Computed values

* Ir7Co [Fm-3m], Rh substituting for Co, 1 in 4: vdW-DF-cx (remark: doubtful) total spin magnetic moment of the cell 4.649 μB